orthorhombic GeS2(010) (Fdd2) (d_slab = 15.0 Å) was studied in HISS, where its calculated minimum direct band gap equals 3.257 eV.

monoclinic N3NbSr2(001) (C2/c) (d_slab = 18.7 Å) was studied in sX-LDA, where its calculated minimum direct band gap equals 2.438 eV.

rhombohedral Ag2CaLi2P2(10-11) (R-3m) (d_slab = 7.3 Å) was studied in HSE06, where its calculated minimum direct band gap equals 0.956 eV.

monoclinic Ga3NPSb(010) (Cm) (d_slab = 7.5 Å) was studied in r2SCAN+SOC, where its calculated minimum direct band gap equals 1.613 eV.

The (110) surface of K3BAs2 (C2/c) (19.0 Å film) was studied in HSE06, where its calculated minimum direct band gap equals 1.982 eV.

Within HISS, rhombohedral BaSb2Th(11-20) (R-3m) (d_slab = 9.2 Å) is found to have a calculated minimum direct band gap of 0.948 eV.

Within r2SCAN+rVV10+SOC, tetragonal Al5P2Sb3 (I-4m2) is found to have a calculated minimum direct band gap of 0.819 eV.

Within evGW0@r2SCAN, Rb2Te5 (C2/m) is found to have a calculated minimum direct band gap of 1.623 eV.

The (010) surface of LiMgInO3 (Imm2) (10.7 Å film) was studied in HSE06, where its calculated minimum direct band gap equals 3.778 eV.

hexagonal La2O3 (P-3m1) was studied in rSCAN, where its calculated minimum direct band gap equals 4.333 eV. As measured, La2O3 (C-form, Ia-3) has an optical gap of 5.6 eV (film, onset of strong absorption, UV absorption edge).

Within HSE06+D3, monoclinic BrI3Mg2 (Pm) is found to have a calculated minimum direct band gap of 4.541 eV and a m_h* (harmonic average over directions) of 0.681 m₀.

tetragonal HfO4W(110) (I41md) (d_slab = 7.2 Å) was studied in r²SCAN, where its calculated minimum direct band gap equals 0.383 eV.